{"compound": "InGa5ScN7", "space_group": "R3m", "method": "r2SCAN", "enthalpy of formation [eV atom⁻¹]": -0.68}
{"compound": "Bi3InS6", "space_group": "R3m", "method": "PET-MAD-S 1.6+D3(BJ) (machine-learned potential)", "enthalpy of formation [eV atom⁻¹]": -0.58}
{"compound": "ordered In0.5Ga0.5P", "space_group": "Pmc21", "method": "MS1", "remark": "doubtful: it includes the strain energy of another functional's geometry", "enthalpy of formation [eV atom⁻¹]": -0.31}
{"compound": "Cd3STe2", "space_group": "Imm2", "method": "PBEsol", "enthalpy of formation [eV atom⁻¹]": -0.45}
{"compound": "In6P3As2Sb", "space_group": "P-4m2", "method": "PET-MAD-S 1.6 (machine-learned potential)", "enthalpy of formation [eV atom⁻¹]": -0.33}
{"compound": "Mn-Pt compound MnPt2", "space_group": "Immm", "method": "PET-OMat-S (machine-learned potential)", "remark": "not the ground state", "enthalpy of formation [eV atom⁻¹]": -0.31}
{"compound": "Ca2SeH2", "space_group": "I4/mmm", "method": "PBEsol", "enthalpy of formation [eV atom⁻¹]": -1.16}
{"compound": "yttrium silver selenide YAgSe2", "space_group": "C2/m", "method": "HSE06", "enthalpy of formation [eV atom⁻¹]": -1.44}
{"compound": "copper silver aluminum telluride CuAgAl2Te4", "space_group": "I-4", "method": "PBEsol", "enthalpy of formation [eV atom⁻¹]": -0.29}
{"compound": "Gd2B", "space_group": "R-3m", "method": "PET-OMat-S (machine-learned potential)", "enthalpy of formation [eV atom⁻¹]": 0.04}
{"compound": "Y-Zn-Al compound Y2ZnAl3", "space_group": "P3m1", "method": "PET-OMAD-S (machine-learned potential)", "enthalpy of formation [eV atom⁻¹]": -0.50}
{"compound": "La2Cu2GeSn", "space_group": "P-6m2", "method": "PET-OMat-S (machine-learned potential)", "enthalpy of formation [eV atom⁻¹]": -0.62}
{"compound": "MoSi2C3", "space_group": "I-4m2", "method": "MS-B86bl", "enthalpy of formation [eV atom⁻¹]": 0.26}
{"compound": "Au-Cd compound AuCd4", "space_group": "I4/mmm", "method": "HSE06", "remark": "doubtful: this method may have relaxed the cell to another structure than the given one", "enthalpy of formation [eV atom⁻¹]": -0.08}
{"compound": "Au-In-Sn compound AuInSn", "space_group": "P2/m", "method": "PBEsol", "enthalpy of formation [eV atom⁻¹]": -0.11}
{"compound": "HfZrMoRh", "space_group": "F-43m", "method": "LDA", "enthalpy of formation [eV atom⁻¹]": -0.50}
{"compound": "Ta-Fe-Co-Ni compound Ta2FeCoNi4", "space_group": "Cmmm", "method": "LDA", "remark": "doubtful: it includes the strain energy of another functional's geometry", "enthalpy of formation [eV atom⁻¹]": -0.29}
{"compound": "Cd2Be3S3Se2", "space_group": "R3m", "method": "PBEsol", "enthalpy of formation [eV atom⁻¹]": -0.67}
{"compound": "mercury phosphide HgP2", "space_group": "P-3m1", "method": "r2SCAN+rVV10", "enthalpy of formation [eV atom⁻¹]": 0.04}
{"compound": "Ca6SeS4", "space_group": "C2/m", "method": "PBEsol", "enthalpy of formation [eV atom⁻¹]": -1.95}
{"compound": "Mg-Y-Pt-Al compound MgYPt2Al2", "space_group": "P-3m1", "method": "MACE-MPA-0 (machine-learned potential)", "enthalpy of formation [eV atom⁻¹]": -0.99}
{"compound": "Rh-Cu compound Rh3Cu", "space_group": "P4/mmm", "method": "MS0", "enthalpy of formation [eV atom⁻¹]": 0.04}
{"compound": "vanadium cobalt silicide VCo3Si4", "space_group": "R3", "method": "LDA", "enthalpy of formation [eV atom⁻¹]": -0.58}
{"compound": "Hf2Au3Rh", "space_group": "P4mm", "method": "HSE06", "remark": "doubtful: it includes the strain energy of another functional's geometry", "enthalpy of formation [eV atom⁻¹]": -0.74}